[r²SCAN] ScIn5O4 in P2/m: enthalpy of formation = -1.60 eV/atom
[r²SCAN] Ni5CuSbSe2 in I4mm: enthalpy of formation = -0.19 eV/atom
[PBEsol] Ti3Fe4Ge in Im-3m: average volume per atom = 12.0 Å^3/atom
[HSE06] triclinic Al5In5Be4Li2Si8N24 in P1: total magnetic moment per atom = 0.00 μ_B/atom